Simulation summary

r²SCAN predicts that the 193Ir Mössbauer spectrum of La3IrPd2Sn3 (space group #189) has a δIS (Ir, rel. to Ir metal) of -0.11 mm/s.

HSE gives C12H12Cl2N2Pt (space group #15) a calculated minimum direct band gap of 3.28 eV, a calculated band gap with SOC of 3.10 eV and a calculated min. direct gap (incl. SOC) of 3.10 eV.